Simulation summary

amorphous SiO2 with 4.1 Si-CH3 per nm², C atom (in a molecule with no bond to the surface; bonded to H, 2 C and Zr; one of 5 alike) of intact adsorbed ZrCp(NMe2)3, coverage 0.69 per nm²; r²SCAN ΔSCF on r²SCAN+rVV10 geometries (remark: not checked against measurements; one small patch, and a learned potential made the glass); core-level C 1s binding-energy shift (relative to C bonded to H, 2 C and Zr in gaseous ZrCp(NMe2)3) -0.84 eV; initial-state part of the C 1s shift (relative to C bonded to H, 2 C and Zr in gaseous ZrCp(NMe2)3) -0.22 eV; final-state (screening) part of the C 1s shift (relative to C bonded to H, 2 C and Zr in gaseous ZrCp(NMe2)3) -0.62 eV